DFT results

With r2SCAN, we obtain for the (041) surface of orthorhombic TmOsB₄ (thulium osmium boride) in Pbam (outermost layer 2 B, subsurface B) an outer atoms move out from slab middle (B) of -0.16 Å.

With r2SCAN, we obtain for the beta-PdH (100) surface (outermost layer PdH, subsurface PdH) an outer atoms move out from slab middle (Pd) of -0.06 Å and an outer atoms move out from slab middle (H) of 0.04 Å.

With r2SCAN, we obtain for the (0001) surface of YPtAs in P63/mmc (ending in half a plane of Y over Pt) an outer atoms move out from slab middle (Y) of -0.43 Å.

With r2SCAN, we obtain for the (100) surface of BiScO4 in Cmmm (ending in O over BiScO2) an outer atoms move out from slab middle (O) of -0.05 Å.

Calculations on the (101) surface of orthorhombic BaZnS₂ (barium zinc sulfide) in Pnma (outermost layer Ba, subsurface Zn) with r2SCAN+rVV10 yield an outer atoms move out from slab middle (Ba) of -0.66 Å.

Calculations on the (010) surface of orthorhombic Zr₅Sb₃ (zirconium antimonide) in Pnma (outermost layer Sb, subsurface Zr) with r2SCAN yield an outer atoms move out from slab middle (Sb) of -0.13 Å.

Calculations on the (10-10) surface of Pb2Bi2Te5 in P-3m1 (ending in Te (out of BiTe2) over BiTe (out of BiTe2) and Pb2Te) with r2SCAN+rVV10 yield an outer atoms move out from slab middle (Te) of -0.10 Å.

Calculations on the (101̄0) surface of trigonal Ba₃HfSn₂O₉ (barium hafnium tin oxide) in P3̄m1 (outermost layer half a plane of O, subsurface BaSnO, 2 O and BaHfO) with r2SCAN yield an outer atoms move out from slab middle (O) of 0.45 Å.

With r2SCAN, we obtain for the pyrite-type ZnO₂ (100) surface (outermost layer O, subsurface Zn) an outer atoms move out from slab middle (O) of 0.00 Å.

Calculations on the (0001) surface of trigonal Zr₁₀Al₆O (zirconium aluminum oxide) in P3̄1m (outermost layer half a plane of Zr, subsurface Zr₃Al₃) with r2SCAN yield an outer atoms move out from slab middle (Zr) of 0.06 Å.

Calculations on the (100) surface of MgSnN2 in Pna21 (ending in MgSnN2 over MgSnN2) with r2SCAN yield an outer atoms move out from slab middle (Sn) of -0.27 Å and an outer atoms move out from slab middle (Mg) of -0.16 Å.

With r2SCAN, we obtain for the monoclinic BaP₂O₆ (100) surface in P2₁/c (outermost layer O, subsurface O and Ba) an outer atoms move out from slab middle (O) of -0.03 Å.

With r2SCAN, we obtain for the rhombohedral Ba₂CaB₆O₁₂ (101̄4) surface in R3̄c (outermost layer O (out of BaO), subsurface Ba (out of BaO) and B) an outer atoms move out from slab middle (O) of 0.01 Å.

Calculations on the tetragonal Sr₂MnTeO₆ (121) surface in I4/m (outermost layer half a plane of Te, subsurface SrO) with r2SCAN+U yield an outer atoms move out from slab middle (Te) of 0.18 Å.

With r2SCAN, we obtain for the triclinic RbC₂N₇O₆ (100) surface in P1̄ (outermost layer half a plane of O, subsurface O) an outer atoms move out from slab middle (O) of -0.07 Å.

With r2SCAN, we obtain for the triclinic ordered NiGe₀.₁₂₅Si₀.₈₇₅ (010) surface in P1̄ (outermost layer Ni, subsurface Si, Ni, Si and Ge) an outer atoms move out from slab middle (Ni) of -0.13 Å.